Simulation summary

Compound  Case  Functional  Remark  Common logarithm of the reaction probability per surface collision from the gas phase at 300 °C, layer blocking not included
bond cleavage in SiH(CH3)3* to yield Si(CH3)3* and H* on Ru(0001) with an acetylacetonate adlayer of 2.5 ligands nm⁻²  1.59 nm² cell, acac: acetylacetonate  harmonic transition-state theory on RPBE//rev-vdW-DF2  the barrier may be far too high, as the top wasn't joined to the reactant; any barrier to entering the layer is left out; no saddle, as the path falls straight to the products; may be too fast, as any rise to the separated fragments isn't counted  -15.9